{"compound": "gas-phase protolysis MoH2Cp2 + HCl → MoH2CpCl + CpH", "method": "transition-state theory with Eckart tunneling on r2SCAN-D4//ωB97X-D3(BJ)", "remark": "the same calculation in ωB97M-V missed its lab check on rates", "log₁₀[k_∞(100 °C)/(cm³ molec⁻¹ s⁻¹)]": -27.1, "log₁₀[k_∞(200 °C)/(cm³ molec⁻¹ s⁻¹)]": -24.1, "log₁₀[k_∞(300 °C)/(cm³ molec⁻¹ s⁻¹)]": -22.2, "log₁₀[k_∞(400 °C)/(cm³ molec⁻¹ s⁻¹)]": -20.8}
{"compound": "GaInO4Zn", "space_group": "P2/m, No. 10", "system": "Si–Al complex (Si_Ga–Al_Ga), Ga and Zn ordered in rows, charge +1, atom: Si with 4 O at 1.63 to 1.67 Å, part of the defect", "method": "r2SCAN ΔSCF", "remark": "such values missed their lab check; the frozen core may make Si's shifts 10 to 20% too large", "Si 2p core-level binding energy shift relative to substitutional Si on the Ga site in charge state +1 [eV]": -0.03, "initial-state component of the Si 2p XPS chemical shift, referenced to silicon substituting for gallium in the +1 charge state [eV]": -0.04, "Si 2p XPS shift due to final-state effects (referenced to silicon substituting for gallium in the +1 charge state) [eV]": 0.01}
{"compound": "h-BN", "system": "substitutional Re impurity at the B site (Re_B)", "method": "r2SCAN+rVV10", "remark": "this charge state isn't settled", "d_NN(Re–N) at q = -2 [Å]": 2.05, "off-centre displacement of the Re atom at charge -2 [Å]": 1.48}
{"compound": "organosilicate glass (SiCOH) with one methyl group to each Si (modelled as Si22C22O33H66)", "system": "one N2 molecule", "method": "PBE0-D3(BJ) on r2SCAN+rVV10 geometries", "remark": "not checked against measurements; the glass is a bond-switching model; in some cells what the saddle joins is unconfirmed, or a lower path may be missing, or the top is approximate, as no saddle converged, or the gas only turns or shifts at the saddle, or one of the path's saddles is unconfirmed, so the barrier may be too low", "gas permeation barrier, taken as the maximum insertion energy along the easiest path through the glass with respect to the free gas (median of 5 supercells) [eV]": 0.25, "median E_a for diffusion (highest transition state on the easiest route through the glass vs. the most stable site, n = 5 cells) [eV]": 0.46}
{"compound": "AlSb", "space_group": "F-43m, No. 216", "system": "Ge_Al at the (111) intrinsic stacking fault, defect charge of +1", "method": "PBEsol on rescaled r2SCAN geometries (VASP)", "remark": "not checked against measurements; uncertain by about 0.005 eV from the potential step across the fault", "dopant segregation energy at the site closest to the fault plane, taken from the side of the polar fault with the lower dopant energy, negative values meaning segregation is favored [eV]": 0.012, "minimum segregation energy over sites near the planar fault, for the side of the polar fault on which the defect has the lower energy, negative if bound to the fault [eV]": 0.008}
{"compound": "amorphous oxide with a metal composition of In:Ga:Zn = 1:4:1", "system": "Ga atom (neighbours O at 1.84, 1.86 and 1.86 Å; nearest metal Ga at 2.90 Å; 1.81 Å from the defect) with the most spin in its sphere at an O vacancy (charge +1; the missing O was bonded to 1 In and 2 Ga; nearest metals Ga at 1.5 Å, Ga at 1.8 Å, In at 2.2 Å, Ga at 3.4 Å and In at 3.4 Å)", "method": "LAK on r2SCAN geometries", "remark": "a learned potential made the glass; this form is never the stable one in HSE06", "atomic s spin population ρ_s in the PAW sphere [electrons]": 0.048, "p-orbital spin population in the atom's PAW sphere [electrons]": 0.077, "atomic d spin population ρ_d within the PAW radius [electrons]": 0.017}
{"compound": "gas-phase dissociation Si2⁺ → Si⁺ + Si", "system": "parent molecule: disilicon", "method": "ωB97M-V//ωB97X-D3(BJ)", "remark": "not checked against measurements", "fragmentation energy at 0 K [eV]": 3.41}
{"compound": "elementary step CH3C(CH)OH* + * → CH2C(CH)OH* + H* on Pt(111)", "method": "RPBE//rev-vdW-DF2", "remark": "not checked against measurements", "energy change of the surface reaction, each species adsorbed on its own [eV]": 0.18}